Computed values

Crystal  Space group  Functional  Wavelength (dip in reflectance) [nm]  Reflectance (dip in reflectance) [%]
CuO₂F  C222₁  r²SCAN+rVV10  690  49
ZnAu₂La₂  P4/mbm  r2SCAN meta-GGA  440  37